At the r2SCAN level, TiV₅GaSb (titanium vanadium gallium antimonide) (Pmm2) shows a maximum on-site magnetic moment of 1.27 μB, a volume magnetization μ_0M of 0.00 T, a magnitude of the spin polarization at the Fermi level of 0.00 % and a magnetic energy difference ΔE = E_other − E_FM (lowest-energy other order) of -17 meV per magnetic atom.